First-principles data

crystal	functional	remark	nearest-neighbor Rh distance at the step foot [Å]	net Bader charge at the bottom of the step [e]	absolute Hirshfeld spin magnetic moment at the base of the step [μ_B]
Rh/Rh(111), single adatom at an A-type step with alternating Rh and Al edge atoms	GGA-PBEsol	the added element's arrangement is assumed	2.51	-0.36	0.00